oxygen on a monolayer of Cu on Ir(111) | r2SCAN (free layers: 2, k points: 12, layers: 4) | O adsorption energy from 1/2 to 1 ML 0.4 eV